First-principles data

MgHf2In3 in P4/mmm
functional: LAK
mean density of states in a window of roughly ±0.4 eV centred on E_F: 0.444 states/eV per atom

TiWCo3Al3 in P-4m2, neutral missing titanium atom (v_Ti), 32-site supercell
functional: PBEsol
mean density of states in a window of roughly ±0.4 eV centred on E_F: 0.960 states/eV per atom
total spin moment per cell: 0.000 μ_B
largest local magnetic moment (spin contribution): 0.000 μ_B

Au5Ag in P4/mmm, Mg substituting for Ag, 1 in 4
functional: HSE06
mean density of states in a window of roughly ±0.4 eV centred on E_F: 0.243 states/eV per atom

LaAuGe in P-6m2, Zn substituting for Ge, 1 in 12
functional: HISS
mean density of states in a window of roughly ±0.4 eV centred on E_F: 0.431 states/eV per atom

Hf3Zr2CN4 in C2/m, lead-on-zirconium substitution (Pb_Zr), 1 out of 6
functional: HSE06
mean density of states in a window of roughly ±0.4 eV centred on E_F: 0.217 states/eV per atom

Mg3Y3Rh2Zn in P31m, neutral missing magnesium atom (v_Mg), 27-site supercell
functional: PBEsol
mean density of states in a window of roughly ±0.4 eV centred on E_F: 0.672 states/eV per atom

Nb3WCr8 in P3m1
functional: PBEsol
mean density of states in a window of roughly ±0.4 eV centred on E_F: 1.204 states/eV per atom

VPd2NiGe2 in P-4m2
functional: PBEsol
mean density of states in a window of roughly ±0.4 eV centred on E_F: 0.851 states/eV per atom
spin polarization near E_F: -8.10 %
largest local magnetic moment (spin contribution): 1.404 μ_B